{"formula": "LaNb7O19", "sg": "P321", "xc": "GW (G0W0 from r2SCAN)", "theoretical minimum vertical gap between the valence and conduction bands [eV]": 3.81, "spectral weight of the quasiparticle peak at the VBM": 0.75, "quasiparticle weight at the conduction band minimum": 0.78, "theoretical Eg (with SOC) [eV]": 3.64, "theoretical Eg^dir (with SOC) [eV]": 3.81}
{"formula": "Sr2Pd4BiSb3", "sg": "P-4m2", "xc": "r²SCAN", "wavelength of the reflectance dip [nm]": 460, "reflectance at the dip [%]": 22}
{"formula": "KTlRuF6", "sg": "I-4m2", "xc": "r²SCAN", "me* (DOS) [m_0]": 45, "effective conduction band density of states (300 K) [cm^-3]": 7.6e+21, "energy of the next same-spin conduction band above the lowest conduction band [eV]": 0.00, "effective mass of a hole (m*h) [m_0]": 22, "DOS effective mass m*_DOS (holes) [m_0]": 14, "effective density of states in the valence band at 300 K [cm^-3]": 1.3e+21}
{"formula": "MnScSe3", "sg": "R-3", "xc": "r²SCAN", "magnetization [T]": 0.41, "spin polarisation at the Fermi level [%]": 100}
{"formula": "Ca12Ni6In", "sg": "Im-3", "xc": "r²SCAN", "Ni 3d orbital occupancy per atom": 9.1, "EF-referenced center of mass of the occupied Ni 3d partial DOS [eV]": -1.50, "In 5s orbital occupancy per atom": 1.7, "EF-referenced center of mass of the occupied In 5s partial DOS [eV]": -5.08, "In 5p orbital occupancy per atom": 3.6, "EF-referenced center of mass of the occupied In 5p partial DOS [eV]": -1.09}
{"formula": "InSn(BF4)F2", "sg": "C2", "xc": "r2SCAN+rVV10", "B-site Vzz [×10²¹ V/m²]": -0.30, "asymmetry parameter of the electric field gradient at B": 0.75, "modulus of the boron nuclear quadrupole coupling e²Qq/h [MHz]": 0.298, "highest pure quadrupole resonance frequency of boron [MHz]": 0.162}
{"formula": "K5AlGe8", "sg": "R-3m", "xc": "r2SCAN shifted to the HSE06 gap", "long-wavelength refractive index": 3.23, "clamped-ion dielectric permittivity ε(∞)": 10.4, "n(589 nm)": 4.14, "long-wavelength Δn": 0.110, "Δn(589 nm)": 1.053, "photon energy hν at the 1 per micron onset of direct absorption [eV]": 1.73}
{"formula": "MoMn2Pt9", "sg": "P4/mmm", "xc": "r²SCAN", "molybdenum site moment [Bohr magnetons]": 0.65, "manganese site moment [Bohr magnetons]": 4.15}